DFT results

With transition-state theory on optB88-vdW//r²SCAN+rVV10, we obtain for the reaction [C2H3O2]* + Ru(dmpd)2 → dmpd* + [C2H3O2]Ru(dmpd) (Ru(dmpd)2 = bis(2,4-dimethylpentadienyl)ruthenium) at a full inhibitor layer of acetic acid (bound by AcOH + OH* → C2H3O2* + H2O; 3.4 per nm²) on amorphous SiO2 film surface with an areal OH density of 4.1/nm² (1.45 nm² supercell, gas pressure 10 Pa) (remark: not checked against measurements; a higher saddle may lie on the way; from a constrained structure, not a true saddle; one patch of a glass that a learned potential made; the slab has a lower form; with estimated vibrations) a log10 of the rate constant of the reaction from the adsorbed state in s⁻¹ (250 °C) of -20.5. Calculations on the reaction Mo(cht)(CO)3 → Mo(cht)(CO)2* + CO* (Mo(cht)(CO)3 = tricarbonyl(cycloheptatriene)molybdenum) at a full inhibitor layer of butylphosphonic acid (bound by BuPO3H2 → PC4H10O3* + ½ H2; 5.9 per nm²), less one molecule per cell, on bare Mo(110) (1.54 nm² cell, gas at 10 Pa) with transition-state theory on optB88-vdW//r²SCAN+rVV10 (remark: not checked against measurements; from a constrained structure, not a true saddle; the inhibitors move aside, over an unknown barrier; the reference layer relaxed to a lower form; with estimated vibrations) yield a log10 of the rate constant of the reaction from the adsorbed state in s⁻¹ (250 °C) of -64.5. Calculations on the reaction Hf(MeCp)2Me2 → Hf(MeCp)2Me* + Me* (Hf(MeCp)2Me2 = dimethylbis(methylcyclopentadienyl)hafnium) on amorphous Al2O3 film surface with an areal OH density of 7.2/nm² (2.22 nm² supercell, gas pressure 10 Pa) with transition-state theory on ωB97M-V//r²SCAN+rVV10 (remark: r2SCAN+rVV10 missed its lab check on sticking probabilities; a lower path may exist; includes a surface proton's move; one patch of a glass that a learned potential made; the slab has a lower form; with estimated vibrations) yield a log10 of the rate constant of the reaction from the adsorbed state in s⁻¹ (250 °C) of 1.8. Calculations on the reaction Si-H* + SiMe3(NMe2) → Si-SiMe3* + HNMe2 (SiMe3(NMe2) = (dimethylamino)trimethylsilane) on β-Si3N4(0001) with 6.0 Si-H/nm² and 6.0 NH/nm² (1.50 nm² supercell, gas pressure 10 Pa) with transition-state theory on ωB97M-V//r²SCAN+rVV10 (remark: r2SCAN+rVV10 missed its lab check on sticking probabilities; with estimated vibrations) yield a log10 of the rate constant of the reaction from the adsorbed state in s⁻¹ (250 °C) of -15.4. With transition-state theory on optB88-vdW//r²SCAN+rVV10, we obtain for the reaction [I]* + Ru(EtCp)2 → EtCp* + [I]Ru(EtCp) (Ru(EtCp)2 = bis(ethylcyclopentadienyl)ruthenium) at a full inhibitor layer of iodoethane (bound by EtI → C2H4* + I* + ½ H2; 2.5 per nm²) on bare Ru(0001) surface (1.57 nm² supercell, gas pressure 10 Pa) (remark: not checked against measurements; from a constrained structure, not a true saddle; with estimated vibrations) a log10 of the rate constant of the reaction from the adsorbed state in s⁻¹ (250 °C) of -13.8. Calculations on the reaction O-H* + Hf(NMe2)4 → O-Hf(NMe2)3* + HNMe2 (with further changes of bonds; Hf(NMe2)4 = tetrakis(dimethylamido)hafnium) on amorphous WO3 with 4.1 OH per nm² (a model of tungsten's native oxide) (1.46 nm² cell, gas at 10 Pa) with transition-state theory on rev-vdW-DF2//r²SCAN+rVV10 (remark: this method missed its lab check on sticking probabilities; an upper limit; from a constrained structure, not a true saddle; one patch of a glass that a learned potential made; with estimated vibrations) yield a log10 of the rate constant of the reaction from the adsorbed state in s⁻¹ (250 °C) of 5.6. Calculations on the reaction BuCCH → C6H10* (in which its C bonds to the surface's N; BuCCH = 1-hexyne) on clean (100)-oriented TiN surface (1.16 nm² supercell, gas pressure 10 Pa) with transition-state theory on optB88-vdW//r²SCAN+rVV10 (remark: r2SCAN+rVV10 missed its lab check on sticking probabilities; with estimated vibrations) yield a log10 of the rate constant of the reaction from the adsorbed state in s⁻¹ (250 °C) of 5.3. With transition-state theory on optB88-vdW//r²SCAN+rVV10, we obtain for the reaction Si(OH)(OtBu)3 → Si(OtBu)3* + OH* (Si(OH)(OtBu)3 = tris(tert-butoxy)(hydroxy)silane) on bare W(110) surface (1.13 nm² supercell, gas pressure 10 Pa) (remark: r2SCAN+rVV10 missed its lab check on sticking probabilities; crowded by its periodic images; the adsorbed molecule has a nearly broken bond; the saddle may be that of another motion) a log10 of the rate constant of the reaction from the adsorbed state in s⁻¹ (250 °C) of 12.4.